{"compound": "amorphous In-Ga-O with In:Ga = 2:1", "system": "O atom (bonded to 3 In and 1 Ga; to 2 In and 1 Ga without the defect; 2.65 Å from the defect) at an O vacancy holding one H (charge -1; as H on metal; the missing O was bonded to 1 In and 2 Ga; nearest metals In at 1.7 Å, Ga at 1.9 Å, Ga at 2.4 Å, In at 3.2 Å and Ga at 3.4 Å)", "method": "HSE06 on r2SCAN geometries", "remark": "such values missed their lab check; a learned potential made the glass; it may ionize in a larger cell; metals trap two of the electrons, and in HSE06 such forms are almost never as stable as charge +1", "¹⁷O NMR quadrupolar coupling parameter C_Q [MHz]": 2.85}
{"compound": "a-In–Ga–Zn–O with cation ratio In:Ga:Zn = 2:3:1", "system": "O atom (bonded to 3 In; 3.32 Å from the defect) at interstitial H (charge -1; as H on metal; nearest metals In at 1.9 Å, In at 1.9 Å, In at 2.8 Å, Ga at 3.0 Å and Ga at 3.1 Å)", "method": "LAK on r2SCAN geometries", "remark": "such values missed their lab check; a learned potential made the glass; usually not the lowest form at this charge; includes a lasting rearrangement of the glass", "¹⁷O NMR quadrupolar coupling parameter C_Q [MHz]": 4.54}
{"compound": "amorphous In-Zn-O with In:Zn = 2:1", "system": "O atom (bonded to 3 In and 1 Zn; 2.64 Å from the defect) at an O vacancy holding two H (charge 0; as two H on metals; the missing O was bonded to 2 In and 2 Zn; nearest metals Zn at 2.1 Å, In at 2.3 Å, In at 2.5 Å, In at 3.0 Å and Zn at 3.3 Å)", "method": "r2SCAN", "remark": "such values missed their lab check; a learned potential made the glass; includes a lasting rearrangement of the glass", "¹⁷O NMR quadrupolar coupling parameter C_Q [MHz]": 3.60, "asymmetry parameter η of the electric field gradient tensor": 0.02}